Computed values

## the gas-phase dissociation GeCl3(OCH2CF3)⁻ → GeCl2(OCH2CF3)⁻ + Cl
ωB97M-V//ωB97X-D3(BJ) results
remark: not checked against measurements
dissociation energy D_0: 1.82 eV

## gas-phase reaction HfCl₄(CO)⁻ → HfCl₄⁻ + CO
ωB97M-V//ωB97X-D3(BJ) results
remark: not checked against measurements
dissociation energy D_0: 0.91 eV

## dissociation of gas-phase GeHI₂⁺ into GeI₂⁺ and H
ωB97M-V//ωB97X-D3(BJ) results
remark: not checked against measurements
dissociation energy D_0: 2.82 eV

## gas-phase dissociation MgCp(NHMe)⁻ → Mg(NHMe)⁻ + Cp
ωB97M-V//ωB97X-D3(BJ) results
remark: not checked against measurements; the ion is at best metastable
dissociation energy D_0: 2.41 eV

## gas-phase fragmentation of PtF₂⁺ to F⁺ and neutral PtF
ωB97M-V//ωB97X-D3(BJ) results
remark: not checked against measurements
dissociation energy D_0: 10.42 eV

## Nb(SH)⁺(g) → Nb(g) + SH⁺(g)
ωB97M-V//ωB97X-D3(BJ) results
remark: not checked against measurements
dissociation energy D_0: 6.99 eV

## gas-phase fragmentation of SiF(OH)⁺ to F⁺ and neutral Si(OH)
ωB97M-V//ωB97X-D3(BJ) results
remark: not checked against measurements
dissociation energy D_0: 14.11 eV

## gas-phase dissociation ZnH(OSiMe3)⁻ → Zn(OSiMe3)⁻ + H
ωB97M-V//ωB97X-D3(BJ) results
remark: not checked against measurements
dissociation energy D_0: 1.58 eV